Simulation summary

Within PBEsol on r2SCAN+rVV10 geometries, the 180-degree domain wall lying in the (100) plane of tetragonal PbTi0.833Hf0.167O3 (one random 180-site configuration) (remark: not checked against measurements) is found to have a σ_DW of 149 mJ/m² and a mean E_b for domain wall motion by one step, wall kept flat of 62 mJ/m². the 180° domain wall on (11-20) in wurtzite AlN (the armchair inversion boundary, at +3% biaxial strain across the polar axis) was studied in DFT (PBEsol) (remark: not checked against measurements), where its σ_DW equals 247.4 mJ/m², its E_a for one-step motion of the whole domain wall, per unit area equals 196.6 mJ/m² and its ΔP between the adjacent domains equals 237.9 μC/cm². Within r2SCAN meta-GGA, the 180° polarization domain wall on the (110) plane of orthorhombic Hf0.5Zr0.5O2 (space group No. 29, Pca2_1) (with the tetragonal pattern reversed and the polar layers in register, cations ordered in planes that alternate along c) (remark: not checked against measurements) is found to have a σ_DW of 178.1 mJ/m², a domain-wall propagation barrier for one step of the whole wall, O crossing the cation plane of 51.5 mJ/m² and a polarization jump across the wall, with O passing through the cation plane of 137.3 μC/cm². the 180° domain wall on (31-40) in wurtzite ZnO (an IDB* with a kink every 3½ cells, whose step moves those kinks, at +5% biaxial strain across the polar axis) was studied in HSE06 on r2SCAN+rVV10 geometries (remark: not checked against measurements), where its σ_DW equals 115.6 mJ/m² and its E_a for one-step motion of the whole domain wall, per unit area equals 27.4 mJ/m². Within PBEsol on r2SCAN+rVV10 geometries, the 180° domain wall on the (21-30) plane in wurtzite Al0.500Ga0.500N (IDB* with kinks 2.5 u.c. apart, migration step = shift of the existing kinks, one random sample, N = 216 sites) (remark: not checked against measurements) is found to have a σ_DW of 330 mJ/m². Within r2SCAN on r2SCAN+rVV10 geometries, the 180° polarization domain wall on the (010) plane of orthorhombic Hf0.929Ti0.071O2 (space group No. 29, Pca2_1) (Pbca-type wall with reversal of the tetragonal pattern, polar layer facing polar layer, one random supercell of 168 sites) (remark: not checked against measurements) is found to have a σ_DW of -19 mJ/m² and a mean barrier for the wall to move one step, held flat (with oxygen crossing the cation plane) of 251 mJ/m². the 180° domain wall on the (10-10) plane in wurtzite Al0.750In0.250N (IDB* (zigzag) domain wall, one random supercell of 216 sites, no configurational averaging) was studied in PBEsol on r2SCAN+rVV10 geometries (remark: not checked against measurements), where its σ_DW equals 233 mJ/m² and its mean E_b for domain wall motion by one step, wall kept flat equals 513 mJ/m². Within LDA on r2SCAN+rVV10 geometries, the 180° domain wall on (10-10) in wurtzite BN (the zigzag inversion boundary IDB*, at +4% biaxial strain across the polar axis) (remark: not checked against measurements) is found to have a σ_DW of 723.3 mJ/m² and an E_a for one-step motion of the whole domain wall, per unit area of 1554.4 mJ/m².